{"compound": "Ba6Sn2P", "space_group": "P21/c", "method": "r²SCAN", "B/G": 1.86, "longitudinal wave speed c_L [km/s]": 2.57, "transverse sound velocity [km/s]": 1.44, "Debye-averaged speed of sound [km/s]": 1.60, "θ_Debye [K]": 132, "lower limit of lattice thermal conductivity [W/m·K]": 0.23}
{"compound": "K3AlSe3", "space_group": "P21/c", "method": "r2SCAN+rVV10", "B/G": 2.43, "longitudinal wave speed c_L [km/s]": 3.29, "transverse sound velocity [km/s]": 1.69, "Debye-averaged speed of sound [km/s]": 1.90, "θ_Debye [K]": 181, "lower limit of lattice thermal conductivity [W/m·K]": 0.38}
{"compound": "C8H8EuNO9", "space_group": "P-1", "method": "r2SCAN+rVV10", "B/G": 2.34, "longitudinal wave speed c_L [km/s]": 4.18, "transverse sound velocity [km/s]": 2.18, "Debye-averaged speed of sound [km/s]": 2.44, "θ_Debye [K]": 340, "lower limit of lattice thermal conductivity [W/m·K]": 1.0}
{"compound": "Y6SbSe5", "space_group": "C2/m", "method": "r2SCAN+rVV10", "remark": "metallic, and in good metals electrons carry most of the heat", "B/G": 2.08, "longitudinal wave speed c_L [km/s]": 4.77, "transverse sound velocity [km/s]": 2.58, "Debye-averaged speed of sound [km/s]": 2.88, "θ_Debye [K]": 295, "lower limit of lattice thermal conductivity [W/m·K]": 0.65}
{"compound": "TaZnAl", "space_group": "Imma", "method": "r²SCAN", "remark": "metallic, and in good metals electrons carry most of the heat", "B/G": 1.32, "longitudinal wave speed c_L [km/s]": 5.78, "transverse sound velocity [km/s]": 3.55, "Debye-averaged speed of sound [km/s]": 3.92, "θ_Debye [K]": 474, "lower limit of lattice thermal conductivity [W/m·K]": 1.2}
{"compound": "TiZnIn", "space_group": "P63/mmc", "method": "r²SCAN", "remark": "metallic, and in good metals electrons carry most of the heat", "B/G": 1.62, "longitudinal wave speed c_L [km/s]": 4.95, "transverse sound velocity [km/s]": 2.88, "Debye-averaged speed of sound [km/s]": 3.20, "θ_Debye [K]": 365, "lower limit of lattice thermal conductivity [W/m·K]": 0.88}
{"compound": "Ca2Pd5Zn4", "space_group": "Fmmm", "method": "r²SCAN", "remark": "metallic, and in good metals electrons carry most of the heat", "B/G": 2.77, "longitudinal wave speed c_L [km/s]": 4.30, "transverse sound velocity [km/s]": 2.12, "Debye-averaged speed of sound [km/s]": 2.38, "θ_Debye [K]": 268, "lower limit of lattice thermal conductivity [W/m·K]": 0.68}
{"compound": "Hf6PdAs2", "space_group": "P-62m", "method": "r²SCAN", "remark": "metallic, and in good metals electrons carry most of the heat", "B/G": 1.83, "longitudinal wave speed c_L [km/s]": 4.43, "transverse sound velocity [km/s]": 2.49, "Debye-averaged speed of sound [km/s]": 2.77, "θ_Debye [K]": 308, "lower limit of lattice thermal conductivity [W/m·K]": 0.73}
{"compound": "FeBe5", "space_group": "F-43m", "method": "r²SCAN", "remark": "metallic, and in good metals electrons carry most of the heat", "B/G": 1.00, "longitudinal wave speed c_L [km/s]": 9.45, "transverse sound velocity [km/s]": 6.18, "Debye-averaged speed of sound [km/s]": 6.78, "θ_Debye [K]": 991, "lower limit of lattice thermal conductivity [W/m·K]": 2.9}
{"compound": "Tm2Ni3Si5", "space_group": "Ibam", "method": "r²SCAN", "remark": "metallic, and in good metals electrons carry most of the heat", "B/G": 1.82, "longitudinal wave speed c_L [km/s]": 5.87, "transverse sound velocity [km/s]": 3.30, "Debye-averaged speed of sound [km/s]": 3.68, "θ_Debye [K]": 449, "lower limit of lattice thermal conductivity [W/m·K]": 1.2}
{"compound": "CaAuF4", "space_group": "I4/mcm", "method": "r²SCAN", "B/G": 2.68, "longitudinal wave speed c_L [km/s]": 4.48, "transverse sound velocity [km/s]": 2.23, "Debye-averaged speed of sound [km/s]": 2.51, "θ_Debye [K]": 309, "lower limit of lattice thermal conductivity [W/m·K]": 0.85}
{"compound": "ScCr2VO6", "space_group": "R3", "method": "r2SCAN+U", "B/G": 2.19, "longitudinal wave speed c_L [km/s]": 8.55, "transverse sound velocity [km/s]": 4.56, "Debye-averaged speed of sound [km/s]": 5.09, "θ_Debye [K]": 697, "lower limit of lattice thermal conductivity [W/m·K]": 2.1}
{"compound": "Sc5P2", "space_group": "P-1", "method": "r²SCAN", "remark": "metallic, and in good metals electrons carry most of the heat", "B/G": 1.93, "longitudinal wave speed c_L [km/s]": 6.15, "transverse sound velocity [km/s]": 3.40, "Debye-averaged speed of sound [km/s]": 3.79, "θ_Debye [K]": 413, "lower limit of lattice thermal conductivity [W/m·K]": 0.97}
{"compound": "zinc(II) sulfate (ZnSO4)", "space_group": "I-4", "method": "r²SCAN", "B/G": 1.87, "longitudinal wave speed c_L [km/s]": 3.28, "transverse sound velocity [km/s]": 1.83, "Debye-averaged speed of sound [km/s]": 2.04, "θ_Debye [K]": 246, "lower limit of lattice thermal conductivity [W/m·K]": 0.64}
{"compound": "FePtAu2", "space_group": "P4mm", "method": "r²SCAN", "remark": "metallic, and in good metals electrons carry most of the heat", "B/G": 4.41, "longitudinal wave speed c_L [km/s]": 3.65, "transverse sound velocity [km/s]": 1.52, "Debye-averaged speed of sound [km/s]": 1.72, "θ_Debye [K]": 205, "lower limit of lattice thermal conductivity [W/m·K]": 0.59}
{"compound": "Hf3NiPd3As4", "space_group": "Pm", "method": "r²SCAN", "remark": "metallic, and in good metals electrons carry most of the heat", "B/G": 2.40, "longitudinal wave speed c_L [km/s]": 4.55, "transverse sound velocity [km/s]": 2.35, "Debye-averaged speed of sound [km/s]": 2.64, "θ_Debye [K]": 302, "lower limit of lattice thermal conductivity [W/m·K]": 0.76}